Calculated properties

Sc₂In₃GaN₆ (scandium indium gallium nitride) (P3m1, No. 156), substitutional mercury on the indium site (Hg_{In}) (site 1 of 3), substituted fraction x = 1/9 by HSE => calculated largest Eg near the Fermi energy 1.671 eV, calculated energy of the lowest unoccupied state relative to the highest occupied state 0.000 eV, total spin moment ms of the cell 1 Bohr magnetons, maximum site-projected spin moment 0.154 Bohr magnetons
Pt₅Te (platinum telluride) (C2/m, No. 12) by r²SCAN => average volume per atom 16 A^3/atom
TiV₃O₆ (titanium vanadium oxide) (R3m, No. 160), substitutional magnesium on the vanadium site (Mg_{V}) (site 1 of 3), substituted fraction x = 1/9 by r²SCAN (remark: doubtful) => cell parameter a 5.979 Å, lattice constant c 18.29 Å, ⟨d⟩ from the doped site to its 3 NNs 1.938 Å, change in cell volume per atom -1.447 %
Y-Nb-Ru compound YNb₂Ru₃ (P4/mmm, No. 123) by MS-B86bl => mean density of states in a window of roughly ±0.4 eV centred on EF 0.772 states/eV per atom
Cu₂STe (I4̄2d, No. 122), neutral sulfur on the tellurium site (S_{Te}), 32-atom simulation cell by r²SCAN => mean density of states in a window of roughly ±0.4 eV centred on EF 0.716 states/eV per atom
Ta₅BGe₃ (P6₃/mcm, No. 193) by SOGGA => mean density of states in a window of roughly ±0.4 eV centred on EF 0.426 states/eV per atom
Fe₅Si₂Ge (I4/mmm, No. 139) by GGA-PBEsol => formation energy referenced to the Im3̄m phases of Fe₅Si₃ and Fe₅Ge₃ 14.10 meV/atom
RbKCaH₄ (rubidium potassium calcium hydride) (I4mm, No. 107), (100)-oriented surface, 4.4 Å thick layer by r²SCAN => calculated direct band gap 3.948 eV